DFT results

r2SCAN gives monoclinic Cs3BS3 (space group No. 14) a ρ_calc of 3.52 g/cm^3, an E_compound − E_competing phases of -128 meV/atom and a cohesion energy of 3.69 eV/atom.
r2SCAN predicts that Sr2Pd3Sb4 (space group I4/mmm) has a bulk modulus B_0 of 59 GPa.
HSE06 predicts that tetragonal ZnBeSe2 (space group No. 122) has a computed direct band gap of 3.60 eV, a computed band gap with SOC of 3.46 eV, a ρ_calc of 4.86 g/cm^3 and an E_compound − E_competing phases of 13 meV/atom.
G0W0@r2SCAN gives AlO(OH) (space group Pmn21) a computed minimum direct band gap (G0W0+SOC) of 9.39 eV and a computed difference between the direct and fundamental band gaps (G0W0+SOC) of 0.00 eV.
r2SCAN gives monoclinic La5Os2O12 (space group No. 12) a computed VBM–CBM gap of 0.40 eV.
HSE06 predicts that tetragonal LiZn2GaS4 (space group No. 121) has a computed direct band gap of 3.75 eV.
r2SCAN gives the (10-10) rhombohedral Na3AgS2 surface (space group No. 167) a surface energy of 0.45 J/m².
r2SCAN predicts that orthorhombic Co3Ni13 (space group No. 38) has a bulk modulus B_0 of 220 GPa.
phonons at Γ and the response to a field (r2SCAN) gives tetragonal Ba3Hf2O7 (space group No. 139) a static permittivity entered in the AMSET transport calculation of 30.1 and an effective polar optical phonon energy ħω_po of 62 meV.
r2SCAN predicts that pseudowollastonite-type BaGeO3 has a heat of formation of -2.50 eV/atom.
r2SCAN predicts that the (112) tetragonal RuCu2Ga7 surface (space group No. 128) has a surface energy of 1.02 J/m².
PBEsol predicts that monoclinic AcPd2Si2 (space group No. 15) has a logarithmic average phonon frequency ω_log of 12.3 meV, a clean-limit London penetration depth of 66 nm, a superconducting coherence length in the clean limit of 513 nm and a λ⟨ω²⟩ of 168 meV².